Calculated properties

crystal	space group	functional	result
cubic Ti₆Ni₁₆Si₇	Fm-3m, cubic	DFT-r2SCAN	unscreened Drude plasma energy 1.95 eV; lowest plasmon energy 19.81 eV; opaque-surface solar absorptance α_sol 41 %; luminous transmittance of a 10 nm thick film 21 %; average imaginary part of the interband relative permittivity (800–2500 nm) 45
tetragonal Y₄Co₃Ga₁₆	P4/mmm, tetragonal	DFT-r2SCAN	free-carrier plasma frequency 2.69 eV; rms electron group velocity at EF 5.58 ×10⁵ m/s; product of resistivity and mean free path 40.2 ×10⁻¹⁶ Ω m²; minimum plasma frequency 1.50 eV; maximum plasma frequency 3.12 eV; resistivity–mean free path product along the best axis 30.7 ×10⁻¹⁶ Ω m²